DFT results

EuPtAl₂ (No. 63) by DFT-r2SCAN (remark: doubtful: it includes the strain energy of another functional's geometry) => formation energy -0.95 eV atom⁻¹